DFT results

Zr replacing Mo (Zr$_{\mathrm{Mo}}$) in MoN (molybdenum mononitride) (space group Pnma, No. 62) was studied in optB86b-vdW on r²SCAN geometries (remark: not checked against measurements; the perfect host can distort, which makes this less sure), where its solution energy (against bulk Zr and bulk Mo) equals -1.88 eV. Within r2SCAN, an O atom (bonded to 4 In; to 3 In without the defect; 3.73 Å from the defect) at an O vacancy with one H 3.7 Å away (charge -1; as H on metal; the missing O was bonded to 2 In and 1 Ga; the metals nearest to the vacant site are In at 2.0 Å, In at 2.0 Å, In at 3.4 Å, In at 3.4 Å and In at 3.5 Å) in amorphous indium gallium oxide with an atomic In:Ga ratio of 3:1 (remark: such values missed their lab check; a learned potential made the glass; metals trap two of the electrons, and in HSE06 such forms are almost never as stable as charge +1) is found to have a quadrupole coupling C_Q of ¹⁷O of -1.33 MHz and a field-gradient asymmetry η of 0.36. Re replacing Al (Re$_{\mathrm{Al}}$) in alpha-alumina (charge +4, atom: O with 1 Re at 1.82 Å and 3 Al at 1.96 to 2.21 Å, 1.8 Å from the defect) was studied in r²SCAN ΔSCF (remark: such values missed their lab check; less sure, as charge may have moved towards the hole), where its core-level O 1s binding-energy shift (relative to the perfect crystal) equals 2.76 eV and its final-state (screening) part of the O 1s shift (relative to the perfect crystal) equals -1.51 eV. the aqueous cleavage of the Si-O bond of SiF-O at a corner of the cube Si8O12, whose other corners bear H (a cluster model of SiO2) by HF2⁻ (1 M etchant, 3 more waters treated explicitly, associative channel) was studied in ωB97M-V/C-PCM//B3LYP-D4 (remark: this method missed its lab check), where its Gibbs energy of the fourth transition state relative to the separated reactants (Si-O breaks, 25 °C) equals 28.1 kJ/mol and its Gibbs energy of the product complex relative to the separated reactants (25 °C) equals 4.0 kJ/mol.